Simulation summary

Ge substituting for Zr (Ge_Zr) in PbZrO3 (lead zirconate) (space group Pbam, orthorhombic) was studied in DFT-HSE06, where its distance from the Ge atom to its nearest neighbour, O (charge -2) equals 1.95 Å and its displacement of the Ge atom from the lattice site (charge -2) equals 0.36 Å.